Simulation summary

Within r²SCAN, intermetallic ZrFe4Rh (F-43m, No. 216) is found to have an elastic constant (C11) of 264 GPa, an elastic constant (C12) of 128 GPa and an elastic constant (C44) of 89.2 GPa.
Fe9Ga7O24 (P1) was studied in r2SCAN+U, where its elastic constant (C24) equals 0.4 GPa, its elastic constant (C25) equals -3.5 GPa, its elastic constant (C26) equals -1.4 GPa, its elastic constant (C34) equals -1.2 GPa, its elastic constant (C35) equals -1.2 GPa and its elastic constant (C36) equals -1.2 GPa.
strontium lanthanum nitride (SrLa5N6) (C2/m, No. 12) was studied in r²SCAN, where its elastic constant (C11) equals 185 GPa, its elastic constant (C12) equals 83.0 GPa, its elastic constant (C13) equals 66.4 GPa, its elastic constant (C22) equals 192 GPa, its elastic constant (C23) equals 66.5 GPa and its elastic constant (C33) equals 208 GPa.
Within r²SCAN, yttrium silver silicide (Y2Ag2Si3) (Cmcm, No. 63) is found to have an elastic constant (C11) of 167 GPa, an elastic constant (C12) of 53.3 GPa, an elastic constant (C13) of 75.5 GPa, an elastic constant (C22) of 202 GPa, an elastic constant (C23) of 65.5 GPa and an elastic constant (C33) of 172 GPa.
V6CS2 (C2/m) was studied in r²SCAN, where its elastic constant (C46) equals -16.7 GPa.
Within r2SCAN+rVV10, thallium cerium sulfide (Tl2CeS3) (C2/m, No. 12) is found to have an elastic constant (C44) of 20.2 GPa, an elastic constant (C55) of 21.7 GPa, an elastic constant (C66) of 18.2 GPa, an elastic constant (C15) of -7.4 GPa, an elastic constant (C25) of 11.1 GPa and an elastic constant (C35) of 2.0 GPa.
Within r²SCAN, As3 Se1 Y4 (I4/mmm, No. 139) is found to have an elastic constant (C11) of 199 GPa, an elastic constant (C12) of 26.0 GPa, an elastic constant (C13) of 25.9 GPa, an elastic constant (C33) of 197 GPa, an elastic constant (C44) of 43.9 GPa and an elastic constant (C66) of 44.0 GPa.
C13H23N3O3 (P1, No. 1) was studied in r2SCAN+rVV10, where its elastic constant (C45) equals -2.3 GPa, its elastic constant (C46) equals -1.0 GPa and its elastic constant (C56) equals 0.4 GPa.
Within r²SCAN, Cs1 H2 In1 O8 P2 (P-1, No. 2) is found to have an elastic constant (C44) of 30.1 GPa, an elastic constant (C55) of 22.2 GPa, an elastic constant (C66) of 26.8 GPa, an elastic constant (C14) of 2.6 GPa, an elastic constant (C15) of 1.6 GPa and an elastic constant (C16) of 3.3 GPa.
C28H28CoN2O12 (P-1, No. 2) was studied in r2SCAN+rVV10, where its elastic constant (C11) equals 25.9 GPa, its elastic constant (C12) equals 16.8 GPa, its elastic constant (C13) equals 16.9 GPa, its elastic constant (C22) equals 46.1 GPa, its elastic constant (C23) equals 30.0 GPa and its elastic constant (C33) equals 55.3 GPa.
manganese aluminum chromium selenide (MnAlCr2Se6) (R3, No. 146) was studied in r²SCAN, where its elastic constant (C11) equals 124 GPa, its elastic constant (C12) equals 59.9 GPa, its elastic constant (C13) equals 55.4 GPa, its elastic constant (C33) equals 121 GPa, its elastic constant (C44) equals 31.3 GPa and its elastic constant (C14) equals -5.4 GPa.
Within r2SCAN+rVV10, C13H10ClNO3S (P-1, No. 2) is found to have an elastic constant (C44) of 9.8 GPa, an elastic constant (C55) of 9.4 GPa, an elastic constant (C66) of 4.7 GPa, an elastic constant (C14) of 0.2 GPa, an elastic constant (C15) of 0.2 GPa and an elastic constant (C16) of 0.4 GPa.
Within r²SCAN, magnesium ruthenium phosphide (MgRu6P4) (P-6m2, No. 187) is found to have an elastic constant (C11) of 392 GPa, an elastic constant (C12) of 168 GPa, an elastic constant (C13) of 197 GPa, an elastic constant (C33) of 314 GPa and an elastic constant (C44) of 110 GPa.
LiBa2TcH6 (P-3m1) was studied in r²SCAN, where its elastic constant (C11) equals 91.8 GPa, its elastic constant (C12) equals 33.2 GPa, its elastic constant (C13) equals 5.7 GPa, its elastic constant (C33) equals 86.8 GPa, its elastic constant (C44) equals 13.4 GPa and its elastic constant (C14) equals 0.6 GPa.
Within r²SCAN, GaVO4 (C2/m) is found to have an elastic constant (C44) of 58.9 GPa, an elastic constant (C55) of 63.6 GPa, an elastic constant (C66) of 72.8 GPa, an elastic constant (C15) of 0.0 GPa, an elastic constant (C25) of -3.0 GPa and an elastic constant (C35) of 11.4 GPa.
Within r²SCAN, As4 Hf1 Ni1 Pd3 Ti2 (Pm, No. 6) is found to have an elastic constant (C44) of 61.4 GPa, an elastic constant (C55) of 47.6 GPa, an elastic constant (C66) of 66.6 GPa, an elastic constant (C15) of -0.3 GPa, an elastic constant (C25) of 1.5 GPa and an elastic constant (C35) of 2.5 GPa.
Within r2SCAN+rVV10, C9H7BrO2 (P1, No. 1) is found to have an elastic constant (C45) of -2.8 GPa, an elastic constant (C46) of -0.5 GPa and an elastic constant (C56) of -2.2 GPa.
Within r²SCAN, yttrium calcium oxyborate (Cm, No. 8) is found to have an elastic constant (C44) of 28.5 GPa, an elastic constant (C55) of 46.9 GPa, an elastic constant (C66) of 55.8 GPa, an elastic constant (C15) of 5.0 GPa, an elastic constant (C25) of 0.6 GPa and an elastic constant (C35) of 4.3 GPa.
Within r²SCAN, SrMgGe (P4/nmm) is found to have an elastic constant (C11) of 97.9 GPa, an elastic constant (C12) of 11.0 GPa, an elastic constant (C13) of 27.0 GPa, an elastic constant (C33) of 69.2 GPa, an elastic constant (C44) of 33.4 GPa and an elastic constant (C66) of 37.6 GPa.
Within r2SCAN+rVV10, Dy2 O13 Te5 (P-1, No. 2) is found to have an elastic constant (C11) of 150 GPa, an elastic constant (C12) of 24.3 GPa, an elastic constant (C13) of 16.4 GPa, an elastic constant (C22) of 100 GPa, an elastic constant (C23) of 17.6 GPa and an elastic constant (C33) of 81.9 GPa.
Ge3 Li4 O10 Si1 (P1, No. 1) was studied in r²SCAN, where its elastic constant (C44) equals 34.7 GPa, its elastic constant (C55) equals 30.0 GPa, its elastic constant (C66) equals 41.6 GPa, its elastic constant (C14) equals 0.1 GPa, its elastic constant (C15) equals -1.4 GPa and its elastic constant (C16) equals -0.5 GPa.
vanadium tungsten selenide (V3WSe8) (Cm, No. 8) was studied in r2SCAN+rVV10, where its elastic constant (C11) equals 42.9 GPa, its elastic constant (C12) equals 13.4 GPa, its elastic constant (C13) equals 13.5 GPa, its elastic constant (C22) equals 159 GPa, its elastic constant (C23) equals 42.9 GPa and its elastic constant (C33) equals 152 GPa.
Within r²SCAN, intermetallic YAgZnGa2 (I-4m2, No. 119) is found to have an elastic constant (C11) of 143 GPa, an elastic constant (C12) of 45.1 GPa, an elastic constant (C13) of 72.8 GPa, an elastic constant (C33) of 138 GPa, an elastic constant (C44) of 47.7 GPa and an elastic constant (C66) of 41.3 GPa.
WCr (Imma) was studied in r²SCAN, where its elastic constant (C11) equals 449 GPa, its elastic constant (C12) equals 118 GPa, its elastic constant (C13) equals 106 GPa, its elastic constant (C22) equals 392 GPa, its elastic constant (C23) equals 187 GPa and its elastic constant (C33) equals 399 GPa.